Computed values

Task: estimate the rVV10 result for a Te atom occupying a vanadium lattice site in 1T-VS2 (1 in every 9 substituted).
Answer: unit-cell edge length a 3.352 Å, lattice constant c 5.746 Å, average distance from the impurity site to the 6 nearest atoms 2.547 Å and relative change in volume per atom 5.392 %

Q: What does HSE give for Mg substituting for Zn (site 2 of 2) in Zn2SiO4 (space group R-3) (1 in 12) (remark: doubtful: it includes the strain energy of another functional's geometry)?
A: The energy of substitution is -2.59 eV.

Q: What does PET-OMAD-S (machine-learned potential) give for a neutral N interstitial in SrPd12 (space group Immm) (26-atom cell, Pd-rich)?
A: The energy of formation is 0.63 eV.

Task: estimate the r²SCAN result for the (10-10) surface of BaAg2Al (space group P63/mmc) (7.9 Å film).
Answer: specific surface energy 0.90 J m⁻²

Task: estimate the GGA-PBEsol result for Ga2Co3Fe (space group P4/mmm).
Answer: transverse wave speed c_T in a polycrystalline solid 3.062 km/s and elastic-constant Debye temperature T_D 454.1 K

Q: What does r²SCAN give for a neutral Co-on-Os antisite defect in OsCoSr2O6 (space group I4/m) (supercell of 40 atoms)?
A: The electronic density of states near the Fermi level (within about 0.4 eV) is 0.459 states/eV per atom, the spin polarization ratio near the Fermi energy is -1.79 %, the net spin magnetization integrated over the cell is 20.99 μ_B and the maximum spin magnetic moment on a single atom is 2.886 μ_B.

Task: estimate the PET-OMat-S (machine-learned potential) result for a Si atom occupying a Ga lattice site (9-fold site) in GaMg2 (space group P31c) (1 in every 18 substituted) (remark: doubtful).
Answer: energy of substitution 0.32 eV

Q: What does r²SCAN+SOC give for Ge substituting for Sb (site 3 of 3) in Ga4AlSb5 (space group F222) (1 in 15) (remark: doubtful: it includes the strain energy of another functional's geometry)?
A: The energy of substitution is 0.24 eV.